NH2NH on PF3-precovered Ir(111) (2.9 PF3/nm²), 1.03 nm² of surface per periodic cell by rev-vdW-DF2 -> nearest-neighbour N_ads–Ir_surf distance 2.10 Å, d_N–H of the adsorbed species 1.03 Å, d_N–N of the adsorbed species 1.45 Å